triclinic Ag2Hg4B2Se3S5 [P1, triclinic] by LDA (remark: doubtful: it includes the strain energy of another functional's geometry) -> energy of mixing from AgHg2BS4 and AgHg2BSe4 in the Pmn21 structure -6.041 meV/atom
cubic PtGaGe [F-43m, cubic] by AM05 (remark: doubtful) -> density of states within about 0.4 eV of the Fermi level 0.349 states/eV per atom